First-principles data

- the gas-phase reaction SnCl3(iPr-amd) → SnCl3 + iPr-amd, iPr-amd: N,N'-diisopropylacetamidinato: CCSD(T)//PBE0-D3(BJ) (remark: not checked against measurements) BDE at 298 K 337.8 kJ mol⁻¹
- gas-phase reaction Bi(iBu)Cl2 → BiCl2 + iBu: ωB97M-V//PBE0-D3(BJ) (remark: not checked against measurements) BDE at 298 K 203.1 kJ mol⁻¹, Gibbs free energy change of the reaction at 298 K and 1 bar 148 kJ mol⁻¹, Gibbs free energy change of the reaction at 500 K and 1 bar 107 kJ mol⁻¹, Gibbs free energy change of the reaction at 700 K and 1 bar 67 kJ mol⁻¹
- the gas-phase reaction Pt(CO)3(CNMe) → Pt(CO)3 + CNMe, CNMe: methyl isocyanide: ωB97M-V//PBE0-D3(BJ) (remark: not checked against measurements) BDE at 298 K 62.6 kJ mol⁻¹, Gibbs free energy change of the reaction at 298 K and 1 bar 21 kJ mol⁻¹, Gibbs free energy change of the reaction at 500 K and 1 bar -10 kJ mol⁻¹, Gibbs free energy change of the reaction at 700 K and 1 bar -40 kJ mol⁻¹
- gas-phase reaction Ni(CO)3(PF3) → Ni(CO)2(PF3) + CO: ωB97M-V//PBE0-D3(BJ) (remark: this method missed its lab check; unsure, as CCSD(T) disagrees) BDE at 298 K 108.6 kJ mol⁻¹, Gibbs free energy change of the reaction at 298 K and 1 bar 58 kJ mol⁻¹, Gibbs free energy change of the reaction at 500 K and 1 bar 23 kJ mol⁻¹, Gibbs free energy change of the reaction at 700 K and 1 bar -11 kJ mol⁻¹
- gas-phase reaction HfMe2 → HfMe + Me: r2SCAN-D4//PBE0-D3(BJ) (remark: not checked against measurements; spin-orbit coupling is treated only roughly) BDE at 298 K 296.9 kJ mol⁻¹
- the gas-phase reaction Te(tBu)Cl → TeCl + tBu: ωB97M-V//PBE0-D3(BJ) (remark: spin-orbit coupling is treated only roughly) BDE at 298 K 199.1 kJ mol⁻¹, Gibbs free energy change of the reaction at 298 K and 1 bar 146 kJ mol⁻¹, Gibbs free energy change of the reaction at 500 K and 1 bar 110 kJ mol⁻¹, Gibbs free energy change of the reaction at 700 K and 1 bar 74 kJ mol⁻¹
- gas-phase reaction Hf(NMe2)4(NCMe) → Hf(NMe2)4 + MeCN, NCMe: acetonitrile: ωB97M(2)//PBE0-D3(BJ) (remark: not checked against measurements) BDE at 298 K 29.0 kJ mol⁻¹
- the gas-phase reaction Sn(NMe2)3(OiPr) → Sn(NMe2)3 + OiPr: ωB97M(2)//PBE0-D3(BJ) (remark: not checked against measurements) BDE at 298 K 323.7 kJ mol⁻¹